Computed values

YIrGa [Pnma]; PET-OMat-S (machine-learned potential); mean atomic volume: 19.3 Å3/atom
Sn2TiS4Se2 [C2/m]; vdW-DF-C09; mean atomic volume: 22.6 Å3/atom
Sr₂AsCl [R3̄m]; r2SCAN; mean atomic volume: 31.3 Å3/atom
Tl4InI5 [Immm]; r2SCAN; mean atomic volume: 43.6 Å3/atom